{"compound": "clean TiN(100) slab", "system": "surface Ti atom (bonded to 5 N, and to Br of the adsorbate; 0.1 Å below the adsorbate-free surface's top heavy atom; one of 3 alike) beside reacted SiBr4 (split into Br3Si (on Ti) and Br (on Ti)), areal coverage of 0.86 per square nanometer", "method": "r2SCAN on r2SCAN+rVV10 geometries", "remark": "other products may be lower", "Ti Bader charge (ground state) [e]": 1.86, "Bader charge of Ti with the core hole (hole charge included) [e]": 1.48, "range of initial-state Ti 2p3/2 core-level shifts among like atoms (max − min) [eV]": 0.26}
{"compound": "clean C54-TiSi2(001) slab", "system": "surface Ti atom (bonded to 6 Si, and to O of the adsorbate; level with the adsorbate-free surface's top heavy atom) beside reacted SOCl2 (split into S (on Si and Ti), O (on Si and Ti) and 2 × Cl (on Ti)), areal coverage of 0.64 per square nanometer", "method": "r2SCAN on r2SCAN+rVV10 geometries", "remark": "the thin slab distorts; the surface is metastable, as it has a lower form; other products may be lower", "Ti Bader charge (ground state) [e]": 1.43, "Bader charge of Ti with the core hole (hole charge included) [e]": 1.02}
{"compound": "clean Ag(111) surface", "system": "Ti atom (in Cl3Ti; bonded to 3 Cl, and to 3 Ag of the surface) of the adsorbed product of the step TiCl4 → TiCl3* + Cl*, areal coverage of 0.87 per square nanometer", "method": "r2SCAN on r2SCAN+rVV10 geometries", "remark": "the product may have lower forms", "Ti Bader charge (ground state) [e]": 1.74, "Bader charge of Ti with the core hole (hole charge included) [e]": 1.38, "Bader electrons gained by the adsorbate upon core-hole creation (overestimates the charge transfer)": 1.23}
{"compound": "hydroxylated anatase TiO2(001) surface (4.7 terminal OH/nm²)", "system": "surface Ti atom (bonded to 5 O, and to F of the adsorbate; 1.6 Å below the adsorbate-free surface's top heavy atom) beside intact adsorbed XeF2, areal coverage of 0.78 per square nanometer", "method": "r2SCAN on r2SCAN+rVV10 geometries", "remark": "the real surface's full reconstruction is left out; at best metastable, as a reacted form is lower", "Ti Bader charge (ground state) [e]": 2.32, "Bader charge of Ti with the core hole (hole charge included) [e]": 2.12}